{"formula": "NbReSi", "sg": "P31m", "case": "Al substituting for Si (6-fold site), 1 in 9", "xc": "r2SCAN", "a-axis lattice constant [Å]": 6.832, "unit cell dimension c [Å]": 3.325, "mean distance between the dopant and its 6 nearest neighbours [Å]": 2.469, "change in cell volume per atom [%]": 0.599}
{"formula": "Al9 Ba1 Fe2", "sg": "P6/mmm, hexagonal", "case": "substitutional Mn on the Fe site, on 1 of 4 sublattice sites", "xc": "r2SCAN", "a-axis lattice constant [Å]": 7.998, "unit cell dimension c [Å]": 3.946, "mean distance between the dopant and its 9 nearest neighbours [Å]": 2.507, "change in cell volume per atom [%]": 1.681}
{"formula": "Li2O (lithium oxide)", "sg": "Fm-3m, cubic", "case": "(1 1 0) surface, d_slab = 4.9 Å", "xc": "HSE06@PBE", "conduction band minimum below the vacuum level [eV]": 1.57}
{"formula": "Ba1 Cr2 O6 Sr1", "sg": "Fm-3m, cubic", "case": "substitutional W on the Cr site, on 1 of 8 sublattice sites", "xc": "PBEsol", "a-axis lattice constant [Å]": 7.744, "mean distance between the dopant and its 6 nearest neighbours [Å]": 1.921, "change in cell volume per atom [%]": 2.498}